Calculated properties

- Bi-doped tetragonal (P42/nmc) Hf₀.₅Zr₀.₅O₂ with Bi on 18.8% of cation sites and compensating vacancies on 4.69% of O sites, zero pressure, one Hf₁₃Zr₁₃Bi₆O₆₁ SQS: r²SCAN+rVV10 (remark: the tetragonal cell is distorted, and is tetragonal only on average) mean Born effective charge of Bi 4.68 e, mean Born effective charge of Hf 5.33 e, mean Born effective charge of Zr 5.45 e, mean Born effective charge of O -2.76 e
- tetragonal (P42/nmc) Hf0.5Zr0.5O2 with Bi on 12.5% of the cation sites and compensating vacancies on 3.12% of the O sites, stress-free, one quasi-random Hf14Zr14Bi4O62 cell: r²SCAN+rVV10 (remark: the tetragonal cell is distorted, and is tetragonal only on average) mean Born effective charge of Bi 4.55 e, mean Born effective charge of Hf 5.32 e, mean Born effective charge of Zr 5.42 e, mean Born effective charge of O -2.72 e